| crystal | space group | theory | result |
|---|---|---|---|
| CdAlSbSe | Pca2$_{1}$ | r2SCAN+rVV10 | calculated E$_{g}$ 1.34 eV |
| VPdGe | Pnma | DFT (r2SCAN) | D$_{calc}$ 8.40 g/cm3; energy relative to competing phases 47 meV per atom; atomisation energy per atom 4.64 eV atom⁻¹; DOS at the Fermi level 0.17 per eV per atom |
| Ga$_{2}$TiS$_{5}$ | P2$_{1}$/c | r2SCAN+rVV10 | total magnetic moment per atom 0.00 μB per atom |
| TiMo$_{3}$ | Fm$\bar{3}$m | DFT (r2SCAN) | calculated E$_{g}$ 0.00 eV |
| Cr$_{2}$Mn$_{2}$Fe$_{2}$Si$_{5}$ | Ibam | DFT-PBEsol | shear modulus G 110 GPa; Young modulus 282 GPa |
| YMnNiGe$_{2}$ | P4/nmm | DFT (r2SCAN) | volume per atom 17.0 Å³/atom |
| ScCo$_{2}$Pt | P4mm | DFT (r2SCAN) | E$_{f}$ -0.55 eV atom⁻¹ |
| BaSn2AsN | C2/m | DFT (r2SCAN) | volume per atom 28.3 Å³/atom |
| beta-mercury sulfide | - | r2SCAN+rVV10 | shear modulus G 13 GPa; Young modulus 36 GPa |
| Mn$_{3}$PtAs$_{2}$ | I$\bar{4}$2d | DFT (r2SCAN) | bulk modulus K 89 GPa |
| MnSnO$_{4}$ | P2/c | r2SCAN+U+rVV10 | total magnetic moment per atom 0.00 μB per atom |
| Ag$_{2}$HfSiO$_{5}$ | I4/mmm | DFT (r2SCAN) | volume per atom 13.0 Å³/atom |